DFT results

When Cl_Se (site 1 of 4) in Ga3 In3 S2 Se4 [P3m1, #156] (site fraction 1/12) is calculated with r2SCAN+D3(BJ)-ATM (remark: doubtful), the total spin moment per cell is 0.368 μ_B and the maximum spin magnetic moment on a single atom is 0.027 μ_B.

When neutral antisite vanadium on the Sr sublattice in Al1 O5 Sr1 V1 [C2/c, #15] (calculated in a cell of 32 atoms) is calculated with GAM, the total spin moment per cell is 2.998 μ_B and the maximum spin magnetic moment on a single atom is 2.605 μ_B.

We ran HSE06 hybrid DFT on neutral v_Ti (next to 3 C and 3 N) in C2 Cr2 N3 Ti3 [R-3m, #166] (calculated in a cell of 40 atoms) and found that its total spin moment per cell is 22 μ_B and its maximum spin magnetic moment on a single atom is 2.571 μ_B.

We ran DFT-LDA on Pd_Al in zinc-blende aluminum monophosphide [F-43m, #216] (site fraction 1/27) (remark: doubtful) and found that its total spin moment per cell is 0.155 μ_B and its maximum spin magnetic moment on a single atom is 0.042 μ_B.

We ran r2SCAN meta-GGA on Al_Be in Be1 Na1 P1 [P-6m2, #187] (Al doping level: 12.5%) (remark: doubtful) and found that its total spin moment per cell is 0.334 μ_B and its maximum spin magnetic moment on a single atom is 0.030 μ_B.

When Si substituting for P in monazite-type BiPO4 [P21/c] (25% Si) is calculated with r2SCAN meta-GGA, the total spin moment per cell is 0.998 μ_B and the maximum spin magnetic moment on a single atom is 0.200 μ_B.

We ran r2SCAN+D3(BJ) on neutral F_i in Hf2 O8 Ti1 Zr1 [P-42m, #111] (calculated in a cell of 24 atoms) and found that its total spin moment per cell is 1 μ_B and its maximum spin magnetic moment on a single atom is 0.114 μ_B.

When Sc_Gd in hexagonal gadolinium sesquioxide (site fraction 1/12) is calculated with DFT (PBEsol), the total spin moment per cell is 77 μ_B and the maximum spin magnetic moment on a single atom is 6.782 μ_B.

We ran DFT (PBEsol) on Zn_In in indium orthoniobate [Pnc2, #30] (site fraction 1/4) (remark: doubtful: the moment doesn't fit the electron count, so bands are partly filled on this k-mesh) and found that its total spin moment per cell is 0.875 μ_B and its maximum spin magnetic moment on a single atom is 0.121 μ_B.

When neutral B_i in As1 Ca1 Mn2 N1 [Cmcm, #63] (calculated in a cell of 30 atoms) is calculated with BEEF-vdW, the total spin moment per cell is 1.015 μ_B and the maximum spin magnetic moment on a single atom is 3.142 μ_B.

When Zn_Na (site 2 of 2) in Bi1 Br6 K1 Na2 [R3, #146] (site fraction 1/6) is calculated with vdW-DF-C09, the total spin moment per cell is 1 μ_B and the maximum spin magnetic moment on a single atom is 0.489 μ_B.

When Te substituting for I in FrIBrCl [R3m] (1 in 8) is calculated with DFT (PBEsol), the total spin moment per cell is 1 μ_B and the maximum spin magnetic moment on a single atom is 0.364 μ_B.